Computed values

According to r²SCAN+rVV10, C₃H₅NS₂ (P1̄) has a formation energy per atom of -0.08 eV per atom.

According to r²SCAN, Bi2 Cr1 Fe1 O6 (R3) has a mean atomic volume of 12.2 Å³/atom.